r2SCAN+U predicts that the (100) surface of LiCoP2O7 (P21/c) has an adsorption energy of H on an anion of -1.87 eV.